1. Cd1 O3 Si1 [R32, rhombohedral], substitutional Zn impurity at the Cd site (Zn_Cd), on 1 of 8 sublattice sites: TPSS (remark: doubtful: it includes the strain energy of another functional's geometry) ΔE_sub -1.2 eV
2. SbTe2 [P-3m1], neutral Sb-on-Te antisite, 27-atom cell: DFT (PBEsol) density of electronic states g(E) within roughly 0.4 eV on either side of the Fermi level 0.539 states/eV per atom
3. CuSn3O4 [P4mm], Ag substituting for Sn (site 3 of 3), 1 in 12: rev-vdW-DF2 density of electronic states g(E) within roughly 0.4 eV on either side of the Fermi level 0.243 states/eV per atom
4. In2 Se1 Te1 [P4/mmm, tetragonal], (110) surface, 15.3-Å-thick slab: PW91 density of electronic states g(E) within roughly 0.2 eV on either side of the Fermi level 0.522 states/eV per atom